formula	space group	case	functional	result
Li2PbS3	Imm2	on the lattice of Li2SnS3	HSE06 hybrid DFT	calculated band gap 2.0 eV
monoclinic Ta10TiZr	C2/m, monoclinic	-	r2SCAN meta-GGA	volume 18 Å³/atom
orthorhombic ClO2Rb	Cmcm, orthorhombic	+1% biaxial strain parallel to (001)	r²SCAN+D4	energy relative to the unstrained cell 0.524 meV/atom; mean in-plane stress, positive in tension 0.426 GPa
monoclinic La2Na2S3Se	Cm, monoclinic	-	DFT (PBEsol)	bulk modulus 40 GPa
monoclinic BrClH4O2Sr	Cm, monoclinic	-	HSEsol	elastic Debye temperature 144.8 K
tetragonal Ca2LiNSr	P4/mmm, tetragonal	at the lattice parameters of SrCa2AgN	DFT (PBEsol)	phonon-limited resistivity at 300 K 24 μΩ cm
orthorhombic Al3As2BP2	Pmm2, orthorhombic	-	GFN1-xTB (tight binding)	lowest optical phonon at the zone centre (negative if imaginary) 23.41 cm⁻¹
hexagonal CaGeRu3Sn	P-6m2, hexagonal	-	PET-OMat-S (machine-learned potential)	energy of formation -0.1 eV/atom